Computed values

DFT-r2SCAN run on Li11Nb12O36 (space group P1) finished: average volume per atom = 10.8 Å³/atom
DFT-r2SCAN run on PtGe4 (space group Ccce), (010) slab finished: specific surface energy = 0.49 J/m^2